DFT results

Compound	Symmetry	System	Theory	Remark	Result
molybdenum	Im-3m	substitutional Cl-S pair (both on Mo sites), supercell with 108 lattice sites	r²SCAN	this method missed its lab check on indium's pairs in Cu and Ag; the two sharing one site, which wasn't tried, may be lower	binding energy (most stable structure identified, positive for attraction and negative for repulsion) 0.960 eV
cobalt	Fm-3m	interstitial N paired with Ti substituting for Co, 108-site supercell, pair separation 1.93 Å, 4 common host neighbors, N coordinated by 5 Co	r²SCAN	not checked against measurements; r2SCAN overstates cobalt's moment	binding energy of the complex (positive if association is favoured) 0.823 eV
NiSi	Pnma	Pt-O pair (Pt on Ni's site and O off-centre on a vacant Ni site), MnP type structure, 96-site supercell, 3.63 Å apart, on lattice sites 2.69 Å apart, sharing no host neighbours, O beside 3 Si	RPBE on rescaled r2SCAN geometries	not checked against measurements; may include binding to the vacancy beside O; the interaction reaches far, so further shells and periodic images may matter	binding energy of the complex (positive if association is favoured) 0.083 eV
Cu	Fm-3m	Rh-H pair (Rh on Cu's site and interstitial H), 108-site supercell, 3.18 Å apart, sharing 3 host neighbours, H beside 6 Cu	PBEsol on rescaled r2SCAN geometries	not checked against measurements	binding energy of the complex (positive if association is favoured) -0.040 eV